DFT results

At the DFT-PBE level, the (001) surface of Au in Fm-3m (14.6 Å film) shows a work function Φ of 5.11 eV. Experimentally, the (001) surface of Au (Fm-3m) has a work function of 5.47 eV (fcc, single crystal, (001) face).
According to PBE+rVV10L, a (100) film of ordered NiGe<sub>0.5</sub>Si<sub>0.5</sub> (about 9 Å thick, with Pd for the outermost Ge) has a work function Φ of 4.86 eV.
At the DFT (LDA) level, a (100) film of titanium dioxide (about 14 Å thick, with Se for the outermost O) shows a work function Φ of 5.61 eV.
At the DFT-PBE level, the (101) face of tetragonal RbFe<sub>2</sub>Bi<sub>2</sub> in No. 139 (3.5 Å film) shows a work function Φ of 3.32 eV.